With HSE06, we obtain for an added F atom (bonded to 1 N at 1.40 Å; 2.4 Å into the amorphous SiO2 from the interface) at an N dangling bond (backed by two Si) with added F (charge 0; 2.1 Å into the amorphous SiO2 from the interface) in a stack of nitrided SiO2 film on the Si(001) substrate (remark: one small model of the interface) a q_F (IAO, ground state) of -0.22 e.